Computed values

MS-PBEl run on SiTe in P-3m1, freestanding sheet, layer count 1 finished: vacuum work function = 3.6 eV
r2SCAN run on Ta3V3Rh2 intermetallic in R32 finished: lattice parameter a = 6.997 angstrom, c-axis length = 8.613 angstrom, calculated density = 12.30 g/cc, mean distance to the closest neighbouring atom = 2.546 angstrom, shortest nearest-neighbor distance = 2.478 angstrom
HSE06 run on iron carbide (Fe2C) in Pbcm, (010) surface plane, thickness t = 7.3 Å finished: vacuum work function = 4.6 eV
DD-RSH-CAM run on brownmillerite Ca2Al2O5 finished: calculated maximum gap around the Fermi energy = 7.208 eV, calculated gap between the highest occupied and lowest unoccupied levels = 7.208 eV
HSE06 run on tantalum ruthenium silicide (Ta2RuSi2) in C2/m, (100) surface plane, thickness t = 8.6 Å finished: vacuum work function = 4.2 eV
PET-MAD-S 1.6 (machine-learned potential) run on TiRh2Sn intermetallic in I4/mmm finished: C44 = 64.65 GPa, Voigt-Reuss-Hill Poisson ratio ν_VRH = 0.328, polycrystalline longitudinal sound velocity = 5.161 km s⁻¹, transverse sound velocity vt of the polycrystalline aggregate = 2.614 km s⁻¹, θD from the mean sound velocity = 349.4 K
PBEsol run on In2GeGa2Te5 in Cm finished: density of states within about 0.4 eV of the Fermi energy = 0.406 states/eV per atom
GFN1-xTB (tight binding) run on anti-CdI2-type Ti2O in P-3m1, N substituting for O, 5.56% N finished: density of states within about 0.4 eV of the Fermi energy = 2.654 states/eV per atom
r2SCAN+SOC run on Zr2Rh2Ag intermetallic in P4/mbm finished: mean atomic volume = 18 Å^3/atom
PET-OMat-S (machine-learned potential) run on InAl2AsSb2 in Imm2 finished: Voigt–Reuss–Hill shear modulus = 26.87 GPa, VRH Young's modulus = 68.23 GPa, Voigt-Reuss-Hill Poisson ratio ν_VRH = 0.270, estimated Vickers hardness (empirical correlation) = 4.057 GPa, polycrystalline longitudinal sound velocity = 4.339 km s⁻¹, transverse sound velocity vt of the polycrystalline aggregate = 2.437 km s⁻¹
HSE06 run on YTiNO2 in I212121, As atom occupying a N lattice site, substitution level 1/8 finished: calculated maximum gap around the Fermi energy = 1.842 eV, calculated gap between the highest occupied and lowest unoccupied levels = 1.842 eV
PBEsol run on K2NaInAs2 in C2/c, neutral In-on-K antisite, 24-atom cell, from the pure elements finished: defect formation energy = 1.3 eV